First-principles data

[RPBE on r²SCAN geometries] Hf atom inserted into amorphous W2N, largest-void insertion with ionic relaxation, mean of the per-site values (remark: the same calculation in r2SCAN missed its lab check; a learned potential made the glass; single hops understate the barrier to diffusion): minimum single-hop barrier = 1.94 eV, saddle-point solution energy of the lowest-barrier hop vs. bulk Hf = 0.77 eV
[transition-state theory on RPBE with r²SCAN+rVV10's prefactor] a single Ru adatom on Cu(100) with Ge in a quarter of its top layer (remark: not checked against measurements; the adatom is metastable, as it's lower once it enters or rearranges the surface; functionals disagree on its spin; the added element's arrangement is assumed; the prefactor is assumed, and may be tenfold off; only a scale, as the barrier is under 3 kT): k_ex per path, adatom ↔ surface atom (T = 400 °C) = 3.4e+11 s⁻¹
[PBE0-D3(BJ)//ωB97X-D3(BJ)] dissociation of CH2FCF3 into CF3CH2 and F in the gas phase, parent molecule: 1,1,1,2-tetrafluoroethane (remark: not checked against measurements): BDE(0 K) = 4.58 eV
[ωB97X-D3(BJ)] gaseous BrF5, name: bromine pentafluoride: Hirshfeld atomic charge of Br = 0.81 e, least positive Hirshfeld charge at a single F center = -0.18 e, maximum Hirshfeld atomic charge q_max(F) = -0.09 e
[scalar-relativistic r²SCAN] isolated neutral Pd–Ir atom pair, lowest state found, E_int/V_nn, with V_nn the nuclear repulsion energy (remark: not checked against measurements): screening function φ(0.9 Å) = 0.00738, screening function φ(1 Å) = 0.00495
[HSE06] monoclinic ZrO2, Rh dopant on a Zr site, N↑ − N↓ equivalent to 1 μB at q = -4 and 0 μB at q = -5, higher-lying local minimum at q = -5 (remark: one charge is never the lowest (negative U); it has rearranged away from the named sites; a lower electronic state was found; one vibration describes it poorly; such barriers missed their lab check, and real ones can be far lower): classical thermal barrier for electron capture from the 1D configuration-coordinate model, starting charge state -4 = 0.41 eV, Marcus barrier for electron capture in charge state -4 = 0.27 eV
[optB88-vdW//rev-vdW-DF2] *CCHCHCHC + *O → *CCHCCHC + *OH on Ni(111) (remark: the same calculation in rev-vdW-DF2 missed its lab check; a much lower path may exist): activation barrier with respect to the separately adsorbed reactants = 2.16 eV
[PBE0-D3(BJ) on r²SCAN+rVV10 geometries] OSG network (SiCOH) of composition Si30C10O55H30 with a third as many CH3 groups as silicon atoms, reaction Si-CH3 + HF → Si-F + CH4 of one molecule with one Si-CH3 bond, scission of one 1.84 Å bond chosen for its low-lying transition state, with 3 O and 1 C around the attacked silicon and 3 H and 1 Si around the leaving carbon, whose other bonds lie 110°, 111° and 112° from it (remark: the same calculation in r2SCAN+rVV10 missed its lab check on reaction energies; the glass is a bond-switching model): energy change on reaction (starting from the free gas and the empty glass, by-product lost to the gas phase, negative if energetically favoured) = -1.48 eV
[HISS] SiO2/Si(111) interface with a nearby oxygen vacancy, depth 2.5 Å in a-SiO2 from interface 2, site with 2 Si bonds, Fermi level at the Si valence-band maximum, referenced to O2 molecules (remark: one site in one model; not checked against measurements): defect formation energy E_f for q = +2 = 6.85 eV, defect formation energy E_f for q = 0 = 5.31 eV
[r²SCAN+rVV10] a single Cu adatom on bare TiC(100): adatom–C bond length (shortest) at the most stable site = 1.82 Å, height h at the preferred adsorption site, above the top atom of the clean surface = 1.84 Å, Bader charge at the lowest-energy site = 0.18 e, abs(m_s) of the adatom from Hirshfeld partitioning, lowest-energy adsorption site = 0.00 μ_B
[rev-vdW-DF2] Br_Ru in the outermost atomic layer of Ru(10-11), Br does not stay on-site when relaxed (remark: this method missed its lab check on pure metals): E_sub (Br from HBr(g) − ½H2(g), Ru to Ru(s)) = -1.11 eV, solute segregation energy (zero at the corresponding site 4.4 Å deep, negative where this site is more stable) = -5.24 eV
[r²SCAN+rVV10] polar orthorhombic (Pca21) ZrO2 with Ga on 6.25% of the cation sites and Nb on 6.25% of the cation sites, stress-free, one quasi-random Zr28Ga2Nb2O64 cell, single domain, axis 1 the long one and 3 along the polarization as counted from fluorite (remark: not checked against measurements): piezoelectric tensor component d33 = -2.4 pm/V, piezoelectric tensor component d31 = -5.8 pm/V, piezoelectric tensor component d32 = -3.5 pm/V, piezoelectric tensor component d15 = -4.8 pm/V, piezoelectric tensor component d24 = 11.5 pm/V, d33,f of a substrate-clamped film along the c axis = -5.00 pm/V
[r2SCAN] AlAs (F-43m), Sn on Al's site at the intrinsic stacking fault on (111), charge +1 (remark: not checked against measurements): dopant segregation energy at the site closest to the fault plane, taken from the side of the polar fault with the lower dopant energy, negative values meaning segregation is favored = 0.020 eV, minimum segregation energy over sites near the planar fault, for the side of the polar fault on which the defect has the lower energy, negative if bound to the fault = 0.014 eV
[r²SCAN+rVV10] a-Si:H with C_H = 10 at.% (simulation cell: H12Si108), reaction Si-H + HF → Si-F + H2 of one molecule with one Si-H bond, at one 1.5 Å bond picked as typical, with the attacked Si bonded to H at 1.50, Si at 2.35, Si at 2.36 and Si at 2.36 Å, and the leaving H to 1 Si, with the molecule beside it, before it reacts (remark: a learned potential made the glass): d(Si–H) between the attacked and leaving atoms = 1.50 Å, distance between the attacked Si and the F of the molecule = 4.94 Å, distance between the attacking molecule's fluorine and the transferring hydrogen = 0.96 Å, H(leaving)–H(transferred) distance = 4.84 Å
[harmonic transition-state theory on RPBE//rev-vdW-DF2] the reaction CH2CH(CH2)O* → CH2CHCH2* + O* on Mo(321): log10 of the rate constant of the forward reaction in s⁻¹ at 200 °C = 11.7, log10 of the rate constant of the forward reaction in s⁻¹ at 300 °C = 11.9, log10 of the rate constant of the forward reaction in s⁻¹ at 400 °C = 12.2, log10 of the reverse reaction rate per site in s⁻¹ at unit coverages and 300 °C = -4.4
[r²SCAN+rVV10] CuO (111) surface, no adsorbates, reaction Cu* + SiCl4(g) → [1 Si in Cu's place, with 2 Cl adsorbed]* + CuCl2(g) at a top Cu atom (originally bonded to 3 O), in-plane supercell area: 1.39 nm2 (remark: not checked against measurements; another spin state is close in energy; electrons also move or pair; its electronic state is in doubt; r2SCAN+rVV10 distorts this crystal's cell): ΔE_rxn of the conversion = -2.12 eV
[PBE0-D3(BJ)//ωB97X-D3(BJ)] gas-phase dissociation InCl2(StBu) → InCl(StBu) + Cl (remark: not checked against measurements): BDE(0 K) = 3.75 eV
[r2SCAN] low-density a-InGaZnO4 model with ρ = 4.75 g·cm⁻³, O atom (bonded to 2 In and 1 Zn; 1.74 Å from the defect) at interstitial H (charge +1; as a hydroxyl; nearest metals Zn at 2.5 Å, In at 2.6 Å, Zn at 2.6 Å, In at 2.8 Å and In at 3.0 Å) (remark: not checked against measurements; a learned potential made the glass; without the cell's charged background, about 0.2 eV higher per unit of positive charge; with the core hole its sign may differ): initial-state O 1s core-level shift (CLS) from the mean O binding energy in the defect-free film = 0.15 eV, initial-state ΔBE(O 1s) vs. the same atom without the defect = 0.49 eV
[r²SCAN+rVV10] Mn_W–V_S complex in free-standing monolayer 2H-WS2: stable charge state at midgap Fermi level = 0.00 e
[HSE06 on r²SCAN geometries] amorphous indium gallium zinc oxide with an atomic ratio of In:Ga:Zn = 1:3:6, O atom (bonded to 2 In and 2 Zn; 2.89 Å from the defect) at an O vacancy (charge 0; the missing O was bonded to 1 In and 2 Zn; nearest metals Zn at 1.6 Å, Zn at 1.7 Å, In at 1.9 Å, Zn at 3.0 Å and Zn at 3.0 Å) (remark: such values missed their lab check; a learned potential made the glass): ¹⁷O quadrupole coupling C_Q (eQV_zz/h) = -3.27 MHz
[HSE06-D3(BJ)//r²SCAN+rVV10] H-covered Si(001)-(2×1) with rebonded SB step edges, apart from the reacting sites, reaction SiH2Cl2(g) → SiHCl2* + H* (dissociative adsorption) at the two atoms of the upper terrace's last dimer (bare Si and bare Si), 4.73 nm² simulation cell (remark: not checked against measurements): energy of adsorption before reaction, with negative values for bound states = -0.46 eV, reaction energy from separated reactants to product = -2.51 eV
[PBEsol (partly with r²SCAN force constants) + T-matrix and Boltzmann transport] zinc-blende GaAs, Ge dopant on an As site, defect charge -1, concentration 1e20 cm⁻³, carrier-phonon scattering not included (remark: the same calculation in r2SCAN missed its lab check on dopants that give free carriers; the defect's scattering is probably a little low; the change in the bonds probably reaches beyond the atoms calculated): phonon thermal conductivity at 300 K with mean free paths limited to 20 nm by boundary scattering = 5.84 W m⁻¹ K⁻¹, phonon thermal conductivity at 300 K with mean free paths limited to 100 nm by boundary scattering = 12.6 W m⁻¹ K⁻¹, phonon thermal conductivity at 300 K with mean free paths limited to 1000 nm by boundary scattering = 23.7 W m⁻¹ K⁻¹
[r²SCAN+rVV10] tetragonal (P42/nmc) ZrO2 with La on 3.12% of the cation sites, Ga on 3.12% of the cation sites and compensating vacancies on 1.56% of the O sites, stress-free, one quasi-random Zr30LaGaO63 cell (remark: this method missed its lab check): direction-averaged clamped-strain static permittivity = 43.5, lowest principal static κ at fixed strain = 21.5, intermediate principal value of the clamped static dielectric tensor = 49.1, largest principal static dielectric constant at fixed strain = 60.0
[ωB97X-D3(BJ)] first-order saddle point on the gas-phase protolysis pathway from Nb(CH3)3Cl2 + HCl to Nb(CH3)2Cl3 + CH4, singlet PES: r(Nb–C) for the bond being broken = 2.31 Å, Mayer bond order of the breaking Nb–C bond = 0.81, r(H–Cl) for the bond being broken = 1.47 Å, Mayer bond order of the breaking H–Cl bond = 0.58, r_Nb–Cl (forming bond) = 2.82 Å, Mayer bond order of the forming Nb-Cl bond = 0.41
[transition-state theory on rev-vdW-DF2//r²SCAN+rVV10] a-Ta2O5 (4.7 OH/nm²), reaction O-H* + MoO2Br2 → O-MoO2Br* + HBr, surface cell area 1.27 nm², p = 10 Pa (remark: this method missed its lab check on sticking probabilities; a lower path may exist; one patch of a glass that a learned potential made; the product isn't quite the equation's; the slab has a lower form; with estimated vibrations): log10(k_rev/s⁻¹) at 250 °C = 11.2
[rev-vdW-DF2] diffusion of S toward the bulk at the Ni/Si-terminated NiSi(111) surface, axes b < a < c, 1.3 S atoms/nm², from its most stable site on the surface to that up to 2.15 Å deep (remark: not checked against measurements; the saddle leads to a state with a displaced host atom): overall activation energy (no ZPE) = 4.24 eV
[HSE06 on r²SCAN+rVV10 geometries] 3 ML film of WSe2 with layer sequence (AbA)(BcB)(CaC), stacking listed bottom to top, anions in uppercase, under an out-of-plane electric field D/ε0, positive pointing up, fixed atomic positions (remark: not checked against measurements): calculated band-gap energy at -2 V/nm = 1.626 eV, calculated band-gap energy at 0 V/nm = 1.771 eV, calculated band-gap energy at 2 V/nm = 1.490 eV
[RPBE//r²SCAN+rVV10] HF/α-Al2O3(0001) adsorption system (7.3 molecules nm⁻², initially clean surface), reaction HF(g) → HF(surface, split or whole), in-plane supercell area: 1.37 nm2 (remark: not checked against measurements; a rebuilt layer, which a real surface needn't reach): mean ΔE_rxn from zero up to this coverage = -1.61 eV, mean ΔE_rxn from 5.1 nm⁻² up to this coverage = -0.97 eV
[scalar-relativistic r²SCAN] isolated neutral Ag–Ba atom pair, lowest state found, E_int/V_nn, with V_nn the nuclear repulsion energy (remark: not checked against measurements): screening function φ(1.4 Å) = 0.00178, screening function φ(1.5 Å) = 0.00125, screening function φ(1.6 Å) = 0.000879, screening function φ(1.8 Å) = 0.000417, screening function φ(2 Å) = 0.000175, screening function φ(2.2 Å) = 3.64e-05
[r2SCAN] wurtzite-structure ZnO with 16.7% of its cation sites occupied by Mg, (0001) film, ε_xx = ε_yy = -2%, single SQS cell (Zn40Mg8O48) (remark: the same calculation in HSE06 missed its lab check): calculated E_g (counting any defect levels) = 1.64 eV
[PBEsol] α-cristobalite SiO2(101) with 4.9 single silanols per nm², band of the antisymmetric deformation of CH3 bonded to Si (4 modes per cell) at the reacting site after the step O-H* + SiMe3Cl → O-SiMe2Cl* + CH4, 1.6 nm² cell (remark: such values missed their lab check in r2SCAN+rVV10; the product may have lower forms): harmonic band position averaged over modes with intensities as weights = 1376 cm^-1
[r2SCAN] amorphous In-Ga mixed oxide with a molar In-to-Ga ratio of 1:5, Ga atom (neighbours O at 1.84, 1.89, 1.91 and 1.93 Å; nearest metal Ga at 3.13 Å; 4.45 Å from the defect) at an O vacancy (charge +1; the missing O was bonded to 2 In and 2 Ga; nearest metals Ga at 2.1 Å, In at 2.2 Å, In at 2.2 Å, Ga at 2.6 Å and Ga at 3.1 Å) (remark: not checked against measurements; a learned potential made the glass; this method's Ga and In couplings were 30 to 70% too small in two measured radicals; the isotropic part lacks core polarization; this form is never the stable one in HSE06): A_iso(⁶⁹Ga) = 131 MHz, ⁶⁹Ga hyperfine tensor eigenvalue closest to zero = 127 MHz, intermediate-magnitude principal value of the ⁶⁹Ga hyperfine tensor = 127 MHz, principal ⁶⁹Ga hyperfine coupling constant of largest magnitude = 138 MHz